When RaBi2O6 (space group P-31m) (in the unit cell of RaSb2O6) is calculated with LAK, the hole effective mass (harmonic mean over directions) is 2.065 m₀. We ran optB88-vdW on Sr2SnO4 (distrontium stannate) (space group P2_1/c) (-0.8% [010] uniaxial strain) (remark: doubtful) and found that its hole effective mass (harmonic mean over directions) is 3.711 m₀. We ran DFT (PBEsol) on WO3 (tungstia) (space group P-42_1m) (remark: doubtful) and found that its hole effective mass (harmonic mean over directions) is 1.670 m₀. We ran DFT (PBEsol) on K3BSb2 (space group C2/c) and found that its hole effective mass (harmonic mean over directions) is 0.629 m₀. We ran mBJ on BaMg2O3 (space group Immm) and found that its hole effective mass (harmonic mean over directions) is 1.116 m₀. We ran DFT (PBEsol) on Na2SnI4 (space group Cmmm) (remark: doubtful) and found that its hole effective mass (harmonic mean over directions) is 0.937 m₀. We ran r²SCAN+D3(BJ) on PNO2Cl6 (space group C2/m) (remark: doubtful) and found that its hole effective mass (harmonic mean over directions) is 2.330 m₀. When Na2InGaTe4 (space group Amm2) is calculated with sX-LDA (remark: doubtful), the hole effective mass (harmonic mean over directions) is 1.046 m₀. We ran TASK on Sr2CaNP (space group Imma) and found that its hole effective mass (harmonic mean over directions) is 0.547 m₀. We ran non-SCC DFTB+LJ (tight binding) on rhombohedral boron nitride (at p = 4.5 GPa) (remark: doubtful) and found that its hole effective mass (harmonic mean over directions) is 0.938 m₀. When CsScCdF6 (space group P312) is calculated with DFT (r2SCAN) (remark: doubtful), the hole effective mass (harmonic mean over directions) is 7.000 m₀. We ran r²SCAN+D3(BJ) on Sr3Bi2Se6 (space group R-3m) (-1.2% [1-100] uniaxial strain) and found that its hole effective mass (harmonic mean over directions) is 0.673 m₀, its strain energy E_s is 0.863 meV atom⁻¹ and its σ_uniaxial (tensile > 0) is -0.739 GPa. We ran PBEsol+D3 on delafossite CuInO2 (space group R-3m) (remark: doubtful: the gap is so narrow that the bands may be inverted) and found that its hole effective mass (harmonic mean over directions) is 3.275 m₀. When NaBiW2S8 (space group C2/m) is calculated with DFT (r2SCAN) (remark: doubtful), the hole effective mass (harmonic mean over directions) is 1.356 m₀. We ran r²SCAN+D4 on MgZnGa2Al2O8 (space group Imm2) (remark: doubtful) and found that its hole effective mass (harmonic mean over directions) is 2.232 m₀. We ran DFT (PBEsol) on LuIn3C3 (space group P63/mmc) (remark: doubtful: the gap is so narrow that the bands may be inverted) and found that its hole effective mass (harmonic mean over directions) is 0.131 m₀. When perovskite potassium zinc trifluoride (space group Pm-3m) is calculated with WC (remark: doubtful), the hole effective mass (harmonic mean over directions) is 1.097 m₀. When theta-aluminum(III) oxide (space group C2/m) (uniaxial strain ∥ [100]: +3.6%, transverse dimensions constant) is calculated with mBJ, the hole effective mass (harmonic mean over directions) is 4.410 m₀. When C6H10Cl4N4Pt (space group P-1) (at p = 0.5 GPa) is calculated with r²SCAN+rVV10 (remark: doubtful), the hole effective mass (harmonic mean over directions) is 3.982 m₀. When PS2 (space group C2/m) (in the unit cell of AsS2) is calculated with MGGAC, the hole effective mass (harmonic mean over directions) is 0.350 m₀. When BaAsBS4 (space group C2/m) is calculated with DFT (PBEsol), the hole effective mass (harmonic mean over directions) is 1.261 m₀. We ran DFT-LDA on rhombohedral potassium metaniobate (remark: doubtful) and found that its hole effective mass (harmonic mean over directions) is 1.369 m₀. When MgLi2SnS4 (space group I-42m) is calculated with DFT (r2SCAN) (remark: doubtful), the hole effective mass (harmonic mean over directions) is 0.801 m₀. When C14H18Ag2Cl4N2 (space group C2/m) (+3% biaxial (001) strain at constant perpendicular cell length) is calculated with r²SCAN+D3(BJ) (remark: doubtful), the hole effective mass (harmonic mean over directions) is 3.528 m₀. When MgPb3S4 (space group C2/m) (+2% biaxial (001) strain at constant perpendicular cell length) is calculated with rSCAN, the hole effective mass (harmonic mean over directions) is 0.272 m₀. When N2O (dinitrogen oxide) (space group Pnma) is calculated with rev-vdW-DF2 (remark: doubtful), the hole effective mass (harmonic mean over directions) is 7.430 m₀. We ran DFT (PBEsol) on Pb2Ti3O8 (space group C2/m) and found that its hole effective mass (harmonic mean over directions) is 0.619 m₀. When MgCd4Zn2Te7 (space group Imm2) (+2% [100] uniaxial strain) is calculated with DFT (PBEsol), the hole effective mass (harmonic mean over directions) is 0.199 m₀, the strain energy E_s is 1.633 meV atom⁻¹ and the σ_uniaxial (tensile > 0) is 0.855 GPa. We ran MS0 on Sr3Al2O6 (tristrontium aluminate) (space group I4/mmm) (ε_biax = -1.2% in the (100) plane) and found that its hole effective mass (harmonic mean over directions) is 1.089 m₀. We ran DFT (PBEsol) on RbMgP (space group P4/nmm) and found that its hole effective mass (harmonic mean over directions) is 0.704 m₀, its G_H is 19.61 GPa, its Young's modulus E in the Hill approximation is 47.72 GPa, its c11 is 73.03 GPa and its c12 is 9.07 GPa. When ordered PbSe0.8Te0.2 (space group R3m) is calculated with DFT (r2SCAN), the hole effective mass (harmonic mean over directions) is 1.571 m₀. When COS (carbonyl sulphide) (space group R3m) (+2% biaxial (10-10) strain at constant perpendicular cell length) is calculated with DFT-LDA (remark: doubtful), the hole effective mass (harmonic mean over directions) is 3.063 m₀.